* Ge dangling bond backed by two Si and one Ge near the interface of SiO2 on relaxed Si0.5Ge0.5(001), 0.9 Å into the Si0.5Ge0.5 from interface 1, total charge 0, reaction: Ge-H → bare Ge + H in a nearby bond: r2SCAN (remark: one path at one site in one model; the same calculation in HSE06 missed its lab check) activation barrier in the forward direction 2.11 eV
* •Si≡C_3 centre near the polar-face 4H-SiC/SiO2 interface, 0.8 Å into the 4H-SiC from interface 1, the Si face, (0001), of 4H-SiC against SiO2, total charge 0, reaction: among the atoms of Si-H + H2S, a step that breaks Si-H and S-H and forms Si-H, Si-S and O-H: RPBE (remark: one path at one site in one model; a more direct path may be much lower; not checked against measurements) activation barrier in the forward direction 1.22 eV, reverse activation energy 0.45 eV
* regular Si–N bond near the nitrided SiO2/Si(001) interface, 1.5 Å into the amorphous SiO2 from interface 1, total charge 0, reaction: Si-N + NH3 → Si-NH2 + H-N: r2SCAN+rVV10 (remark: one path at one site in one model; the bonds that change differ from those named; not checked against measurements) activation barrier in the forward direction 0.73 eV, reverse activation energy 0.24 eV, total-energy change from initial to final state 0.49 eV